Calculated properties

crystal & symmetry & functional & result \\
\hline
HfSn4S8Se2 & P3m1 & HSE06 & calculated minimum direct band gap 2.074 eV \\
CrTi2 & I4/mmm, No. 139 & HSE06 & DOS within ~0.2 eV of E_F 0.878 states/eV per atom; mean magnitude of the group velocity on the Fermi surface 3.988 10⁵ m/s \\